Computed values

- RbCaSb (space group P4/nmm), (100) surface, 8.0 Å film: HSE06 computed electronic band gap 1.28 eV
- Al2Se2S3 (space group C2/m): LDA computed electronic band gap 1.24 eV
- L12 NbRh₃(1 1 1) surface, 4.4 Å thick layer: HSE06 computed electronic band gap 0.00 eV
- Ba₂SnBi₂ (space group Immm): MGGAC computed electronic band gap 0.00 eV
- Pb₇Se₆Te(1 0 0) surface (space group C2/m), 13.6 Å thick layer: MVS computed electronic band gap 1.36 eV
- CuGaGe (space group F4̄3m): HISS+SOC computed electronic band gap 0.00 eV
- RaMg₂S₃(0 1 0) surface (space group Immm), 5.2 Å thick layer: HSE06 computed electronic band gap 3.81 eV
- FeCo₂Pd₂ (space group Cm): PBEsol+DMFT computed electronic band gap 0.00 eV
- W₇Ni₆(101̄1) surface (space group R3̄m), 12.2 Å thick layer: HSE06 computed electronic band gap 0.00 eV
- La₃Rh₂In₃(0 1 0) surface (space group C2/m), 9.6 Å thick layer: HSEsol computed electronic band gap 0.00 eV
- Y₂HfO₅(0 0 1) surface (space group Cmcm), 16.1 Å thick layer: HSE06@PBE computed electronic band gap 4.52 eV
- Ta₄NbSe₄ (space group I4/m): PBEsol computed electronic band gap 0.00 eV